| Formula | Symmetry | System | Method | ²⁷Al nuclear quadrupole coupling constant (NQCC) [MHz] | N↑ − N↓ in the atom's Voronoi cell [electrons] |
|---|---|---|---|---|---|
| 2H-AlN | - | complex formed by a C atom occupying a N lattice site and a C atom occupying a N lattice site (CN–CN), charge +3, spin 1/2, about Cs symmetry, nucleus: Al with 3 N at 1.85 Å and 1 C at 2.24 Å, 3.15 Å from the atom with the most spin, mean of 2 alike | r2SCAN on HSE06 geometries | 19.1 | 0.020 |
| α-Al₂O₃ | #167 | complex formed by a Mg atom occupying an Al lattice site and an Y atom occupying an Al lattice site (MgAl–YAl), charge 0, spin 1/2, about C1 symmetry, nucleus: Al with 6 O at 1.85 to 1.98 Å, 1.87 Å from the atom with the most spin | DD-PBE0 on HSE06 geometries | -1.78 | -0.006 |